{"formula": "LuO4U", "sg": "P4/mmm", "xc": "DFT (PBEsol)", "remark": "the magnetic order is undecided", "maximum atomic magnetic moment μ_max [μB]": 0.90, "volume magnetization μ_0M [T]": 0.16, "absolute DOS spin polarization at E_F [%]": 100, "ferromagnetic stabilization energy relative to the lowest competing magnetic order [meV per magnetic atom]": 4}
{"formula": "KO4V2", "sg": "C2/m", "xc": "DFT (PBE)", "maximum atomic magnetic moment μ_max [μB]": 1.12, "volume magnetization μ_0M [T]": 0.37, "absolute DOS spin polarization at E_F [%]": 100, "ferromagnetic stabilization energy relative to the lowest competing magnetic order [meV per magnetic atom]": 0.0}
{"formula": "Co16Fe6Y7", "sg": "Fm-3m", "xc": "DFT (r2SCAN)", "maximum atomic magnetic moment μ_max [μB]": 2.84, "volume magnetization μ_0M [T]": 0.95, "absolute DOS spin polarization at E_F [%]": 53, "ferromagnetic stabilization energy relative to the lowest competing magnetic order [meV per magnetic atom]": 109}
{"formula": "Fe2NaO4Rb", "sg": "P21", "xc": "DFT (r2SCAN)", "maximum atomic magnetic moment μ_max [μB]": 3.50, "volume magnetization μ_0M [T]": 0.00, "ferromagnetic stabilization energy relative to the lowest competing magnetic order [meV per magnetic atom]": -451}